Calculated properties

hexagonal AuYGe (space group P6$_3$mc), (11$\bar{2}$0) slab, 4.5-Å-thick slab
functional: SCAN
remark: doubtful: it includes the strain energy of another functional's geometry
surface energy: 1.45 J/m2

B2 AlSc (space group Pm$\bar{3}$m), (110) slab, 11.8-Å-thick slab
functional: SevenNet-l3i5 (machine-learned potential)
surface energy: 1.07 J/m2

rock-salt SrS, (110) slab, 8.5-Å-thick slab
functional: DFT (PBE)
surface energy: 0.79 J/m2

rhombohedral Nb$_2$CN (space group R$\bar{3}$m), (10$\bar{1}$0) slab, 5.4-Å-thick slab
functional: DFT (PBE)
remark: doubtful: it includes the strain energy of another functional's geometry
surface energy: 2.64 J/m2

full-Heusler AlFeCo$_2$, (110) slab, 8.0-Å-thick slab
functional: DFT (PBE)
remark: doubtful: it includes the strain energy of another functional's geometry
surface energy: 2.30 J/m2

wurtzite ZnTe (space group P6$_3$mc), (10$\bar{1}$0) slab, 15.1-Å-thick slab
functional: bond-order (force field)
surface energy: 0.64 J/m2
measured: ZnTe (F-43m): surface energy = 0.56 J/m² ((110) face, fracture energy, fracture experiments)

cubic AlPt$_3$ (space group Pm$\bar{3}$m), (111) slab, 4.5-Å-thick slab
functional: DFT (PBEsol)
surface energy: 1.97 J/m2

AgBiS2 (space group R-3m), (11-20) surface, 8.3 Å film
functional: PBEsol+D3(BJ)
remark: doubtful: it includes the strain energy of another functional's geometry
surface energy: 0.46 J/m2

ZnAsS (space group Pnma), (010) surface, 5.5 Å film
functional: DFT (PBEsol)
surface energy: 0.47 J/m2

cubic BiInIr (space group F$\bar{4}$3m), (110) slab, 11.4-Å-thick slab
functional: DFT (PBE)
remark: doubtful: it includes the strain energy of another functional's geometry
surface energy: 0.67 J/m2

orthorhombic MoW$_5$ (space group Cmmm), (010) slab, 6.8-Å-thick slab
functional: PET-OMat-S (machine-learned potential)
surface energy: 3.14 J/m2

rhombohedral NiRu (space group R$\bar{3}$m), (10$\bar{1}$0) slab, 5.3-Å-thick slab
functional: DFT (PBE)
surface energy: 2.50 J/m2

tetragonal Cu$_2$SrSb$_2$ (space group P4/nmm), (100) slab, 6.8-Å-thick slab
functional: r2SCAN meta-GGA
surface energy: 0.64 J/m2

In5As4Sb (space group I-4m2), (100) surface, 6.6 Å film
functional: PBE+D3
remark: doubtful: it includes the strain energy of another functional's geometry
surface energy: 0.64 J/m2

orthorhombic Al$_3$As$_2$Sb (space group Imm2), (100) slab, 8.3-Å-thick slab
functional: SevenNet-l3i5 (machine-learned potential)
surface energy: 0.57 J/m2

cubic Ag2O (space group Pn-3m), (111) surface, 8.2 Å film
functional: revPBE
surface energy: 0.45 J/m2

monoclinic GeSiO$_4$ (space group P2$_1$/c), (001) slab, 7.0-Å-thick slab
functional: DFT (PBEsol)
remark: doubtful: it includes the strain energy of another functional's geometry
surface energy: 1.72 J/m2

B2NP (space group R3m), (11-20) surface, 4.4 Å film
functional: DFT (PBE)
surface energy: 0.87 J/m2

H$_4$NBr phase IV, (110) slab, 5.6-Å-thick slab
functional: PBE+D3
surface energy: 0.30 J/m2

Li2HOI (space group Pnma), (001) surface, 6.6 Å film
functional: DFT (PBE)
surface energy: 0.17 J/m2

tetragonal WSi$_2$, (110) slab, 6.8-Å-thick slab
functional: DFT (PBE)
remark: doubtful: it includes the strain energy of another functional's geometry
surface energy: 2.25 J/m2

orthorhombic RuWO$_4$ (space group Cmmm), (100) slab, 10.1-Å-thick slab
functional: DFT (PBEsol)
surface energy: 1.73 J/m2

orthorhombic Pd$_2$GeSi (space group Pmn2$_1$), (100) slab, 5.2-Å-thick slab
functional: DFT (PBE)
remark: doubtful: it includes the strain energy of another functional's geometry
surface energy: 1.27 J/m2

monoclinic CrMoW$_2$N$_4$ (space group Cm), (010) slab, 4.2-Å-thick slab
functional: DFT (PBE)
remark: doubtful: it includes the strain energy of another functional's geometry
surface energy: 2.31 J/m2

trigonal AlGaN$_2$ (space group P3m1), (11$\bar{2}$0) slab, 7.9-Å-thick slab
functional: DFT (PBEsol)
surface energy: 2.14 J/m2

AgRu (space group P-6m2), (11-20) surface, 5.4 Å film
functional: r2SCAN meta-GGA
remark: doubtful: it includes the strain energy of another functional's geometry
surface energy: 1.38 J/m2

MgAgAs-type SnAuLu, (110) slab, 4.6-Å-thick slab
functional: r²SCAN+D3(BJ)
remark: doubtful: it includes the strain energy of another functional's geometry
surface energy: 1.44 J/m2

Ni3Sn (space group P63/mmc), (0001) surface, 4.2 Å film
functional: DFT-LDA
surface energy: 1.75 J/m2

monoclinic SnCu$_2$Ag (space group P2$_1$/m), (010) slab, 9.0-Å-thick slab
functional: DFT-LDA
remark: doubtful: it includes the strain energy of another functional's geometry
surface energy: 1.13 J/m2

tetragonal BaTeS$_2$ (space group P$\bar{4}$2$_1$m), (100) slab, 3.6-Å-thick slab
functional: DFT (PBE)
remark: doubtful: it includes the strain energy of another functional's geometry
surface energy: 0.40 J/m2

rhombohedral GaInPAs (space group R3m), (11$\bar{2}$0) slab, 4.0-Å-thick slab
functional: WC
surface energy: 0.50 J/m2

tetragonal ZrCo$_2$Si$_2$ (space group I4/mmm), (100) slab, 7.4-Å-thick slab
functional: DFT (PBE)
remark: doubtful: it includes the strain energy of another functional's geometry
surface energy: 2.72 J/m2